First-principles data

GaO [P63mc]
functional: SCAN
ΔEf: -1.07 eV per atom

Nb2Mo4IrGa [Pm]
functional: HSE06 hybrid DFT
remark: doubtful: it includes the strain energy of another functional's geometry
ΔEf: -0.21 eV per atom

Al4TeSe2S [Pm]
functional: r2SCAN+D3(BJ)
ΔEf: -0.76 eV per atom

YAlSn [P-6m2]
functional: vdW-DF3-opt1
ΔEf: -0.49 eV per atom

BaSrWAlO6 [F-43m]
functional: RPA@r2SCAN
ΔEf: -2.94 eV per atom

In3GaAl3P7 [R3m]
functional: DFT (PBEsol)
ΔEf: -0.37 eV per atom

Be2Si2PAs3 [C2]
functional: rVV10
remark: doubtful: it includes the strain energy of another functional's geometry
ΔEf: -0.23 eV per atom

BaBi2B2O7 [R32]
functional: DFT (PBEsol)
ΔEf: -2.06 eV per atom

MoNiSi2 [Cm]
functional: r2SCAN meta-GGA
ΔEf: -0.24 eV per atom

Au7Rh [Fm-3m]
functional: HSE06 hybrid DFT
remark: doubtful: it includes the strain energy of another functional's geometry
ΔEf: 0.08 eV per atom

AuMgCuZn [F-43m]
functional: r2SCAN meta-GGA
ΔEf: -0.22 eV per atom

L12-ordered Ni3Co
functional: LAK
ΔEf: 0.03 eV per atom

Sr3La3P3Te2Se [Cm]
functional: optB88-vdW
remark: doubtful: it includes the strain energy of another functional's geometry
ΔEf: -1.79 eV per atom

ScCu4ZnAl2 [P4/mmm]
functional: r2SCAN+SOC
ΔEf: -0.25 eV per atom

Sn2Ge2STe3 [R3m]
functional: r2SCAN meta-GGA
ΔEf: -0.16 eV per atom

In5As3S3 [Pmm2]
functional: SevenNet-l3i5 (machine-learned potential)
ΔEf: -0.36 eV per atom